Simulation summary

Within r2SCAN meta-GGA, MnS2Sc2Se2 [Imma] is found to have a cell volume per atom of 22.8 Å^3/atom.